Calculated properties

vacant O site in low-density amorphous InGaZnO4 (mass density 4.75 g/cm³), site average
functional: HISS + transition-state theory with r2SCAN prefactors
remark: a learned potential made the glass; not checked against measurements; in r2SCAN it would probably ionise first at most sites; a larger cell would probably lower r2SCAN's barrier at most sites
log10(rate/s⁻¹) at T = 100 °C, vacancy migration by the lowest-barrier single hop, charge 0: -11.0
log10(rate/s⁻¹) at T = 250 °C, vacancy migration by the lowest-barrier single hop, charge 0: -4.0
log10(rate/s⁻¹) at T = 400 °C, vacancy migration by the lowest-barrier single hop, charge 0: 0.0